Simulation summary

With transition-state theory on rev-vdW-DF2//r2SCAN+rVV10, we obtain for (3-aminopropyl)triethoxysilane adsorbed on a-HfO2 (6.7 OH/nm²) (1.19 nm² of surface per supercell) (remark: not checked against measurements; one patch of a glass that a learned potential made) a Arrhenius activation energy of molecular desorption (250 °C) of 1.65 eV, a log10 of the rate constant of molecular desorption in s⁻¹ (150 °C) of 1.5, a log10 of the rate constant of molecular desorption in s⁻¹ (250 °C) of 5.3, a log10 of the rate constant of molecular desorption in s⁻¹ (350 °C) of 7.8 and a log10 of the rate constant of molecular desorption in s⁻¹ (450 °C) of 9.6.
With transition-state theory on optB88-vdW//r2SCAN+rVV10, we obtain for bis(cyclopentadienyl)ruthenium adsorbed on a full inhibitor layer of aniline (bound by aniline → C6H6N* + ½ H2; 4.5 per nm²), less one molecule per cell, on clean TiN (100) facet (1.78 nm² of surface per supercell) (remark: not checked against measurements; with estimated vibrations) a Arrhenius activation energy of molecular desorption (250 °C) of 1.39 eV, a log10 of the rate constant of molecular desorption in s⁻¹ (150 °C) of -0.3, a log10 of the rate constant of molecular desorption in s⁻¹ (250 °C) of 2.9 and a log10 of the rate constant of molecular desorption in s⁻¹ (350 °C) of 5.0.